{"compound": "monoclinic HfO₂", "system": "lutetium atom occupying a hafnium lattice site paired with a strontium atom occupying a hafnium lattice site (Lu_Hf–Sr_Hf)", "method": "HSE06", "remark": "the host may rearrange around Lu_Hf–Sr_Hf(+2); the host may rearrange around Sr_Hf(+2)", "association energy for Lu_Hf× + Sr_Hf•• -> (Lu_Hf-Sr_Hf)•• (positive if bound) [eV]": 0.27}